Simulation summary

aqueous [Ag(C2H4NO2)(H2O)3], distorted seesaw, singlet, ligand bound by 1 amine N; ligand, in any protonation state: glycinate
functional: ωB97M-V/SMD//B3LYP-D4 with no outer waters
intrinsic atomic orbital (IAO) charge of the Ag atom: 0.70 e
intrinsic atomic orbital charge on the glycinate ligand: -0.73 e
average H2O ligand charge (IAO): 0.01 e
IAO charge on the most positive H: 0.432 e